BaAg$_2$Sn (R$\bar{3}$m)
functional: DFT-PBEsol
directionally averaged resistivity–mean free path product: 22.28 10⁻¹⁶ Ω m²
(ρλ)_ab: 17.40 10⁻¹⁶ Ω m²
out-of-plane (c-axis) ρλ product: 50.78 10⁻¹⁶ Ω m²
ν$_H$: 0.289
polycrystalline longitudinal elastic wave velocity v$_l$: 3.164 km/s
polycrystalline transverse sound velocity: 1.724 km/s

HfZrN (P3m1)
functional: DFT-PBEsol
directionally averaged resistivity–mean free path product: 9.946 10⁻¹⁶ Ω m²
(ρλ)_ab: 10.72 10⁻¹⁶ Ω m²
out-of-plane (c-axis) ρλ product: 8.694 10⁻¹⁶ Ω m²
ν$_H$: 0.340
polycrystalline longitudinal elastic wave velocity v$_l$: 4.986 km/s
polycrystalline transverse sound velocity: 2.457 km/s

BaSrPtGa (R3m)
functional: DFT-PBEsol
directionally averaged resistivity–mean free path product: 19.40 10⁻¹⁶ Ω m²
(ρλ)_ab: 16.91 10⁻¹⁶ Ω m²
ν$_H$: 0.336
polycrystalline longitudinal elastic wave velocity v$_l$: 2.278 km/s
polycrystalline transverse sound velocity: 1.132 km/s
Debye temperature Θ$_D$ from the average sound velocity: 116.2 K

TaTiZnGa (I$\bar{4}$m2)
functional: DFT-PBEsol
directionally averaged resistivity–mean free path product: 11.18 10⁻¹⁶ Ω m²
(ρλ)_ab: 9.090 10⁻¹⁶ Ω m²
out-of-plane (c-axis) ρλ product: 20.73 10⁻¹⁶ Ω m²
ν$_H$: 0.300
polycrystalline longitudinal elastic wave velocity v$_l$: 4.984 km/s
polycrystalline transverse sound velocity: 2.665 km/s

Ti2HfSb (P4/mmm)
functional: DFT-PBEsol
directionally averaged resistivity–mean free path product: 12.62 10⁻¹⁶ Ω m²
(ρλ)_ab: 12.75 10⁻¹⁶ Ω m²
out-of-plane (c-axis) ρλ product: 12.38 10⁻¹⁶ Ω m²
ν$_H$: 0.313

LaIrPt (P$\bar{6}$m2)
functional: DFT-PBEsol
directionally averaged resistivity–mean free path product: 62.60 10⁻¹⁶ Ω m²
(ρλ)_ab: 56.22 10⁻¹⁶ Ω m²
out-of-plane (c-axis) ρλ product: 80.98 10⁻¹⁶ Ω m²
ν$_H$: 0.357
polycrystalline longitudinal elastic wave velocity v$_l$: 3.794 km/s
polycrystalline transverse sound velocity: 1.788 km/s

CaPtAuIn (R3m)
functional: DFT-PBEsol
directionally averaged resistivity–mean free path product: 11.51 10⁻¹⁶ Ω m²
(ρλ)_ab: 9.588 10⁻¹⁶ Ω m²
out-of-plane (c-axis) ρλ product: 19.17 10⁻¹⁶ Ω m²
ν$_H$: 0.296
polycrystalline longitudinal elastic wave velocity v$_l$: 2.954 km/s
polycrystalline transverse sound velocity: 1.591 km/s

WPt2Ni (I4/mmm), on the lattice of TaPt2Ni
functional: DFT-PBEsol
directionally averaged resistivity–mean free path product: 11.85 10⁻¹⁶ Ω m²
(ρλ)_ab: 10.07 10⁻¹⁶ Ω m²
out-of-plane (c-axis) ρλ product: 18.30 10⁻¹⁶ Ω m²